- orthorhombic strontium tin oxide [#62]: r2SCAN (on a learned potential's structures, which DFT didn't relax again where its forces were small, with any size correction from that potential's own relaxations) migration barrier for interstitial Cu along the easiest path 0.957 eV
- Mn2Ge3O8 [#12]: r2SCAN+U (on a learned potential's structures, which DFT didn't relax again where its forces were small, with any size correction from that potential's own relaxations) migration barrier for interstitial Cu along the easiest path 0.389 eV
- BaNiO2 [#63]: r2SCAN+U (on a learned potential's structures, which DFT didn't relax again where its forces were small, with any size correction from that potential's own relaxations) (remark: here with no correction for the supercell's size) migration barrier for interstitial Cu along the easiest path 0.522 eV
- Ca3Ga2O6 [#26]: r2SCAN (on a learned potential's structures, which DFT didn't relax again where its forces were small, with any size correction from that potential's own relaxations) (remark: here with no correction for the supercell's size) migration barrier for interstitial Cu along the easiest path 1.359 eV
- magnesium monoxide: r2SCAN (on a learned potential's structures, which DFT didn't relax again where its forces were small, with any size correction from that potential's own relaxations) (remark: here with no correction for the supercell's size) migration barrier for interstitial Cu along the easiest path 0.366 eV
- La2SnO5 [#62]: r2SCAN (on a learned potential's structures, which DFT didn't relax again where its forces were small, with any size correction from that potential's own relaxations) (remark: here with no correction for the supercell's size) migration barrier for interstitial Cu along the easiest path 0.831 eV
- dibarium titanate [#14]: r2SCAN (on a learned potential's structures, which DFT didn't relax again where its forces were small, with any size correction from that potential's own relaxations) migration barrier for interstitial Cu along the easiest path 1.102 eV
- GeSi2O6 [C2], ion: Cu, by: interstitial, directions: 1: r2SCAN (on a learned potential's structures, which DFT didn't relax again where its forces were small, with any size correction from that potential's own relaxations) migration barrier for interstitial Cu along the easiest path 0.133 eV